{"compound": "wurtzite AlN with B on 8.33% of the cation sites", "system": "(0001) film at -1% biaxial strain, one quasi-random Al44B4N48 cell", "method": "r²SCAN+rVV10", "volume per cation site [Å^3]": 19.62, "unit-cell c/a ratio": 1.628, "average internal parameter u": 0.3791, "average in-plane stress (positive = tensile, negative = compressive) [GPa]": -5.3}
{"compound": "wurtzite GaN with Sc on 8.33% of the cation sites", "system": "stress-free, one quasi-random Ga44Sc4N48 cell, lowest unconstrained path found for polarization reversal in 48 formula units", "method": "r²SCAN+rVV10", "volume per cation site at the transition state [Å^3]": 23.63, "c/a ratio at the transition state": 1.634, "computed band-gap energy (at the transition state) [eV]": 2.29}